{"compound": "orthorhombic GaTaO4", "space_group": "Cmmm, no. 65", "method": "r²SCAN", "remark": "doubtful", "average κL at 300 K [W/(m·K)]": 15.90, "mean phonon thermal conductivity κph at 300 K, excluding phonon-isotope scattering [W/(m·K)]": 15.94}